- C (space group Fd-3m), Mg on C's site next to S on C's site, charge +1, spin 1/2, about C3v symmetry, nucleus: S with 3 C at 1.75 Å and 1 Mg at 2.16 Å, part of the defect, 2.52 Å from the atom with the most spin: HSE06 (remark: the isotropic part lacks core polarization) smallest-magnitude principal value of the ³³S hyperfine tensor 264 MHz, ³³S A-tensor eigenvalue with the middle absolute value 264 MHz, largest-magnitude principal value of the ³³S hyperfine tensor 314 MHz
- elemental silicon, substitutional sulfur dopant neighboring a substitutional gallium dopant, charge 0, spin 1/2, about C3v symmetry, nucleus: S with 3 Si at 2.39 to 2.40 Å and 1 Ga at 2.59 Å, part of the defect, 2.39 Å from the atom with the most spin: HSE06 (remark: probably depends on the cell's size; the isotropic part lacks core polarization) smallest-magnitude principal value of the ³³S hyperfine tensor 238 MHz, ³³S A-tensor eigenvalue with the middle absolute value 238 MHz, largest-magnitude principal value of the ³³S hyperfine tensor 246 MHz
- monoclinic zirconium(IV) oxide, sulfur dopant on an oxygen site, charge +3, spin 1/2, on the O site with 3 Zr at a mean 2.09 Å, about C1 symmetry, nucleus: S with 1 O at 1.64 Å and 4 Zr at 2.52 to 3.09 Å, part of the defect and with the most spin: HSE06 (remark: this charge is never the stable one; the isotropic part lacks core polarization) smallest-magnitude principal value of the ³³S hyperfine tensor 34.5 MHz, ³³S A-tensor eigenvalue with the middle absolute value 39.1 MHz, largest-magnitude principal value of the ³³S hyperfine tensor 218 MHz
- monoclinic HfO2 (space group P21/c), La on Hf's site next to S on O's site, charge 0, spin 1/2, on the O site with 3 Hf at a mean 2.08 Å, about C1 symmetry, nucleus: S with 2 O at 2.32 to 2.55 Å, 3 Hf at 2.45 to 2.74 Å and 1 La at 2.94 Å, part of the defect and with the most spin: HSE06 (remark: this charge is never the stable one; the isotropic part lacks core polarization) smallest-magnitude principal value of the ³³S hyperfine tensor -23.0 MHz, ³³S A-tensor eigenvalue with the middle absolute value -23.5 MHz, largest-magnitude principal value of the ³³S hyperfine tensor 152 MHz